Calculated properties

crystal & symmetry & case & theory & remark & result \\
\hline
intermetallic AuAgCuIn(11$\bar{2}$0) surface & P3m1 & d$_{slab}$ = 4.5 Å & r2SCAN & - & surface energy 0.80 J/m2 \\
intermetallic Rh$_{2}$Sn(001) surface & Pnma & d$_{slab}$ = 16.0 Å & MACE-MPA-0 (machine-learned potential) & - & surface energy 1.49 J/m2 \\
intermetallic PdAuAgIn & I$\bar{4}$m2 & cadmium atom occupying a palladium lattice site, 12.5% Cd doping & SG4 & - & density of states within about 0.4 eV of the Fermi level 0.349 states/eV per atom \\
intermetallic MnRhCoZn(110) surface & F$\bar{4}$3m & d$_{slab}$ = 6.1 Å & PBEsol & - & surface energy 2.20 J/m2 \\
PbCs$_{2}$Cl$_{2}$Br$_{2}$(001) surface & I4/mmm & d$_{slab}$ = 8.9 Å & HISS+SOC & - & ionization energy 5.70 eV \\
MgRhZn & - & (001) film, about 14 Å thick (on the ordered crystal's own axes) & rev-vdW-DF2 & - & density of states within about 0.2 eV of the Fermi level 0.475 states/eV per atom \\
KTlI$_{2}$ (potassium thallium iodide) & R$\bar{3}$m & (11$\bar{2}$0) slab, d$_{slab}$ = 4.9 Å & PBEsol & - & ionization energy 5.42 eV \\
Y3Pt12Ga & P4/mmm & neutral Pt vacancy (site 3 of 5), 32-atom cell & PBEsol & - & density of states within about 0.4 eV of the Fermi level 0.614 states/eV per atom \\
LaIrSb & P-62m & (10-10) surface, 19.4 Å film & optB88-vdW & - & density of states within about 0.2 eV of the Fermi level 0.499 states/eV per atom \\
Zr$_{2}$ZnN (zirconium zinc nitride) & R$\bar{3}$m & hafnium atom occupying a zirconium lattice site, 1 in every 14 substituted & HSE06 & - & substitution energy 0.10 eV \\
Ti$_{5}$TaC$_{5}$ (titanium tantalum carbide) & P$\bar{1}$ & neutral carbon vacancy (site 3 of 3), 33 atoms/cell & HSE06 & - & density of states within about 0.4 eV of the Fermi level 0.271 states/eV per atom \\
Ca3Mn2O7 & Cmc21 & Al substituting for Mn, 12.5% Al & LDA & not the ground state & net spin moment of the cell 20 μB; largest spin moment on one atom 2.523 μB \\